Simulation summary

[SevenNet-0 (machine-learned potential)] In3PSb2 (No. 139) (remark: without LO-TO splitting): highest zone-center phonon = 234 cm-1
[GGA-PBE] RuPd (No. 123): density of states within about 0.2 eV of the Fermi level = 1.577 states/eV per atom, mean Fermi velocity = 3.716 10⁵ m/s
[GFN1-xTB (tight binding)] willemite-II Si3N4 (I-43d), +3.38% shear strain between [001] and [110] (remark: doubtful): electron effective mass = 0.79 m_e [lab value: Si3N4 (amorphous): electron mass = 0.5 m_e (film, approximate value)]
[SevenNet-l3i5 (machine-learned potential)] ZrGe2SiO8 (C2), +3% biaxial strain in the (001) plane: energy relative to the unstrained cell = 2.601 meV/atom, mean in-plane stress, positive in tension = 0.746 GPa